Within r²SCAN+D3(BJ), willemite-type zinc orthogermanate (-2% uniaxial strain along [0001]) is found to have an energy relative to the unstrained cell of 2.790 meV/atom and a uniaxial stress, positive in tension of -3.381 GPa.

Hf3Zr3PtSb2 (space group P-62m) (+2% biaxial strain in the (0001) plane) was studied in MS-B86bl (remark: doubtful), where its energy relative to the unstrained cell equals 12.08 meV/atom.

Within MACE-MPA-0 (machine-learned potential), ordered In0.25Al0.75Sb0.5As0.5 (space group R3m) (-0.75% biaxial strain in the (0001) plane) is found to have an energy relative to the unstrained cell of 0.975 meV/atom and a mean in-plane stress, positive in tension of -0.756 GPa.

Ni3In (space group Pm-3m) (+1.5% shear strain between [001] and [110]) was studied in PET-OMat-S (machine-learned potential), where its energy relative to the unstrained cell equals 0.857 meV/atom and its shear stress equals 1.398 GPa.

γ′-trinickel aluminide (-0.8% uniaxial strain along [111]) was studied in EAM (force field), where its energy relative to the unstrained cell equals 0.708 meV/atom and its uniaxial stress, positive in tension equals -2.576 GPa.

Within PET-MAD-S 1.6 (machine-learned potential), LiScTaCoCu2Al3 (space group Pm) (-0.8% biaxial strain in the (001) plane) is found to have an energy relative to the unstrained cell of 1.054 meV/atom and a mean in-plane stress, positive in tension of -1.398 GPa.

YAlO2S (space group P4mm) (-3.6% biaxial strain in the (001) plane) was studied in LDA, where its energy relative to the unstrained cell equals 41.30 meV/atom and its mean in-plane stress, positive in tension equals -13.75 GPa.

Within r²SCAN, Ca2LaInS4 (space group P2/m) (-1.2% biaxial strain in the (001) plane) is found to have an energy relative to the unstrained cell of 1.896 meV/atom and a mean in-plane stress, positive in tension of -0.931 GPa.

Within SOGGA, Rb2Ag2HfTe4 (space group C2/m) (-1% biaxial strain in the (001) plane) is found to have an energy relative to the unstrained cell of 1.205 meV/atom and a mean in-plane stress, positive in tension of -0.620 GPa.

ZrAl3-type MnPd3 (-4.5% biaxial strain in the (001) plane) was studied in SevenNet-0 (machine-learned potential), where its energy relative to the unstrained cell equals 22.85 meV/atom and its mean in-plane stress, positive in tension equals -6.186 GPa.

Within r²SCAN, Nb3TaVN5 (space group Cm) (-1% biaxial strain in the (001) plane) is found to have an energy relative to the unstrained cell of 4.921 meV/atom and a mean in-plane stress, positive in tension of -7.360 GPa.

Within PET-OMat-S (machine-learned potential), Sr2RhCoSi2 (space group P-4m2) (+3.6% biaxial strain in the (001) plane, other dimensions held) is found to have an energy relative to the unstrained cell of 21.98 meV/atom and a mean in-plane stress, positive in tension of 3.535 GPa.

Within PET-OMAD-S (machine-learned potential), La5ZnPb3 (space group P63/mcm) (-0.8% biaxial strain in the (0001) plane) is found to have an energy relative to the unstrained cell of 1.164 meV/atom and a mean in-plane stress, positive in tension of -0.767 GPa.

Within PET-OMAD-S (machine-learned potential), Hf2Ti2In (space group Pmmm) (-1% biaxial strain in the (001) plane) is found to have an energy relative to the unstrained cell of 1.715 meV/atom and a mean in-plane stress, positive in tension of -1.373 GPa.

Sc2Pd2Pb (space group P4/mbm) (-1.5% biaxial strain in the (110) plane) was studied in r²SCAN, where its energy relative to the unstrained cell equals 4.063 meV/atom and its mean in-plane stress, positive in tension equals -2.383 GPa.

Cs2HgSe2 (space group C2/m) (+1.2% biaxial strain in the (001) plane) was studied in SevenNet-l3i5 (machine-learned potential) (remark: doubtful), where its energy relative to the unstrained cell equals 1.031 meV/atom and its mean in-plane stress, positive in tension equals 0.280 GPa.

Sr4Te3S (space group Pm-3m) (-1% uniaxial strain along [001]) was studied in GGA-PBEsol, where its energy relative to the unstrained cell equals 1.054 meV/atom and its uniaxial stress, positive in tension equals -0.955 GPa.

Within PET-OMat-S+D3(BJ) (machine-learned potential), Zr2TiPd2Ni2As4 (space group Pm) (-1.5% biaxial strain in the (001) plane) is found to have an energy relative to the unstrained cell of 5.709 meV/atom and a mean in-plane stress, positive in tension of -3.852 GPa.

Within r²SCAN, SrSn3Ti4O12 (space group Amm2) (-0.5% uniaxial strain along [010]) is found to have an energy relative to the unstrained cell of 0.117 meV/atom and a uniaxial stress, positive in tension of -0.649 GPa.

Within r²SCAN+rVV10, rhombohedral graphite (carbon) (space group R-3m) (-1% uniaxial strain along [0001]) is found to have an energy relative to the unstrained cell of 0.191 meV/atom and a uniaxial stress, positive in tension of -0.449 GPa.

Within SevenNet-l3i5 (machine-learned potential), Au4In3Sb3 (space group P3m1) (+2% biaxial strain in the (0001) plane, other dimensions held) is found to have an energy relative to the unstrained cell of 8.246 meV/atom and a mean in-plane stress, positive in tension of 2.459 GPa.

Within PET-OMat-S (machine-learned potential), MoNi7 (space group P-6m2) (+0.5% biaxial strain in the (0001) plane) is found to have an energy relative to the unstrained cell of 0.691 meV/atom and a mean in-plane stress, positive in tension of 1.934 GPa.

BiInO3 (space group Pna21) (+0.75% biaxial strain in the (100) plane) was studied in PET-MAD-S 1.6 (machine-learned potential), where its energy relative to the unstrained cell equals 0.643 meV/atom and its mean in-plane stress, positive in tension equals 0.964 GPa.

Within MACE-MPA-0 (machine-learned potential), Sn3PbO8 (space group Pm) (+1% biaxial strain in the (001) plane) is found to have an energy relative to the unstrained cell of 0.997 meV/atom and a mean in-plane stress, positive in tension of 1.204 GPa.